wurtzite AlN in P6<sub>3</sub>mc, complex of Mg on the Al site and a vacancy on the Al sublattice, charge 0, spin 1, about Cs symmetry, nucleus: Al with 4 N at 1.87 to 1.88 Å, 3.81 Å from the atom with the most spin, mean of 2 alike by HSE06 hybrid DFT (remark: the ground state is unsure; may be spin-contaminated; the isotropic part lacks core polarization) → isotropic ²⁷Al hyperfine coupling a -14.2 MHz, axial ²⁷Al hyperfine coupling b (A∥ = a + 2b) 0.67 MHz
alpha-Al<sub>2</sub>O<sub>3</sub> in R-3c, complex of Cl on the O site and Zr on the Al site, charge 0, spin 1, about C1 symmetry, nucleus: Al with 5 O at 1.77 to 2.04 Å and 1 Cl at 2.11 Å, 4.0 Å from the atom with the most spin by PBEsol on HSE06 geometries (remark: the ground state is unsure; the isotropic part lacks core polarization) → isotropic ²⁷Al hyperfine coupling a 49.8 MHz, axial ²⁷Al hyperfine coupling b (A∥ = a + 2b) 2.00 MHz